{"formula": "P63/mmc Pr(0001) on I41/amd HfSiO4(101)", "xc": "r²SCAN+rVV10 with HSE06 band edges", "remark": "this method failed a lab check: a barrier's change between two metals on one substrate; 4f levels left out", "electron injection barrier [eV]": 2.51, "hole injection barrier [eV]": 4.78}
{"formula": "NbO on BeTe(110)", "xc": "r²SCAN with HSE06 band edges", "remark": "this method failed its lab check", "electron injection barrier [eV]": 2.03, "hole injection barrier [eV]": 0.37}
{"formula": "Al in contact with 3C-SiC(001)", "xc": "r²SCAN with HSE06 band edges", "remark": "this method failed its lab check", "electron injection barrier [eV]": 0.81, "hole injection barrier [eV]": 1.41, "experimental value": "Al on SiC (3C): Schottky barrier for electrons 0.16 eV (n-type, as-deposited contact); Al on SiC (6H): Schottky barrier for holes 1.45 eV (p-type, C-V)"}
{"formula": "Fd-3m TiW(111) [bcc (111)] on P6322 BaAl2O4(0001)", "xc": "r²SCAN+rVV10 with HSE06 band edges", "remark": "this method failed a lab check: a barrier's change between two metals on one substrate", "electron injection barrier [eV]": 0.81, "hole injection barrier [eV]": 4.83}
{"formula": "Cd(0001) on HfSiO4(100) (zircon structure)", "xc": "r²SCAN+rVV10 with HSE06 band edges", "electron injection barrier [eV]": 2.06}
{"formula": "Al substituting for Si at the Y3Si5(0001)/Si(111) interface", "case": "1.3×10¹⁴/cm²", "xc": "DFT-r2SCAN", "remark": "an idealized interface; this method failed its lab check", "electron barrier height [eV]": 0.34, "hole barrier height [eV]": 0.44}
{"formula": "Hf5Ga3 in contact with Ga2AsSb(001)", "xc": "r²SCAN with HSE06 band edges", "remark": "this method failed its lab check", "electron injection barrier [eV]": 0.09, "hole injection barrier [eV]": 0.32}
{"formula": "Ir2Si on Si(001), with segregated Ag", "xc": "r²SCAN with HSE06 band edges", "remark": "this method failed its lab check", "electron injection barrier [eV]": 0.72, "hole injection barrier [eV]": 0.40}
{"formula": "foordite SnNb2O6(100) covered by orthorhombic PdSi(011)", "xc": "r²SCAN+rVV10 with HSE06 band edges", "remark": "this method failed a lab check: a barrier's change between two metals on one substrate", "electron injection barrier [eV]": 0.60, "hole injection barrier [eV]": 1.88}
{"formula": "Rh(110)/1L-MoSe2", "xc": "r²SCAN+rVV10 with HSE06 band edges", "remark": "this method failed a lab check: a barrier's change between two contacts, against spectra", "electron injection barrier [eV]": 0.863, "hole injection barrier [eV]": 0.942}
{"formula": "AlN(11−20) (wurtzite structure) covered by Ti(0001)", "xc": "r²SCAN+rVV10 with HSE06 band edges", "electron injection barrier [eV]": 2.48}
{"formula": "CaAl2 in contact with 6H-SiC(000-1)", "xc": "r²SCAN with HSE06 band edges", "remark": "this method failed its lab check", "electron injection barrier [eV]": 1.25, "hole injection barrier [eV]": 1.66}
{"formula": "tetragonal Sr2ZnN2(001) covered by tetragonal TaO2(110)", "xc": "r²SCAN+rVV10 with HSE06 band edges", "remark": "this method failed a lab check: a barrier's change between two metals on one substrate", "electron injection barrier [eV]": 1.25, "hole injection barrier [eV]": 0.37}
{"formula": "monolayer SnSe on In(001)", "xc": "r²SCAN+rVV10 with HSE06 band edges", "remark": "this method failed a lab check: a barrier's change between two contacts, against spectra", "electron injection barrier [eV]": 0.593, "hole injection barrier [eV]": 0.952}
{"formula": "C54-phase TiSi2(111) contact on Si(001)", "xc": "DFT-r2SCAN", "remark": "an idealized interface; this method failed its lab check", "electron barrier height [eV]": 0.34, "hole barrier height [eV]": 0.44}
{"formula": "Fm-3m Pd(100) on Pa-3 ZnSe2(100)", "xc": "r²SCAN+rVV10 with HSE06 band edges", "remark": "this method failed a lab check: a barrier's change between two metals on one substrate", "electron injection barrier [eV]": 1.53, "hole injection barrier [eV]": 0.12}
{"formula": "WC on 6H-SiC(000-1)", "xc": "r²SCAN with HSE06 band edges", "remark": "this method failed its lab check", "electron injection barrier [eV]": 0.66, "hole injection barrier [eV]": 2.25, "experimental value": "WC on SiC (6H): Schottky barrier for electrons 0.79 eV (n-type, contact deposited at 900 C), Schottky barrier for holes 1.81 eV (p-type, contact deposited at 900 C)"}
{"formula": "TiSe on 4H-SiC(000-1)", "xc": "r²SCAN with HSE06 band edges", "remark": "this method failed its lab check", "electron injection barrier [eV]": 1.55, "hole injection barrier [eV]": 1.59}
{"formula": "Sb impurity on the N site at the Pt(001)/GaN(0001) interface", "case": "1.42×10¹⁴/cm²", "xc": "DFT-HSE06", "remark": "a nearly equal site gives another shift; the cell has a built-in field; a lone dopant may differ; an idealized interface; the same calculation in r2SCAN failed its lab check on Si and Ge", "electron barrier height [eV]": 0.97, "hole barrier height [eV]": 2.23}
{"formula": "amorphous Sc0.5Si0.5O1.27N0.32 on GaN", "xc": "r²SCAN with hybrid band edges", "remark": "a learned potential made the glass; this method failed a lab check: barrier for electrons", "conduction band discontinuity ΔEc (positive if higher in Sc0.5Si0.5O1.27N0.32) [eV]": 2.401}
{"formula": "VPt2 in contact with 3C-SiC(001)", "xc": "r²SCAN with HSE06 band edges", "remark": "this method failed its lab check", "electron injection barrier [eV]": 0.51, "hole injection barrier [eV]": 1.71}
{"formula": "tetragonal BPO4(100) covered by hexagonal Ru(10-10)", "xc": "r²SCAN+rVV10 with HSE06 band edges", "remark": "this method failed a lab check: a barrier's change between two metals on one substrate", "electron injection barrier [eV]": 1.98, "hole injection barrier [eV]": 7.66}
{"formula": "cubic BeS(110) covered by hexagonal AuSn(0001)", "xc": "r²SCAN+rVV10 with HSE06 band edges", "remark": "this method failed a lab check: a barrier's change between two metals on one substrate", "electron injection barrier [eV]": 1.82, "hole injection barrier [eV]": 2.26}
{"formula": "ScP in contact with β-Ga2O3(100)", "xc": "r²SCAN with HSE06 band edges", "remark": "this method failed its lab check", "electron injection barrier [eV]": 0.02, "hole injection barrier [eV]": 4.17}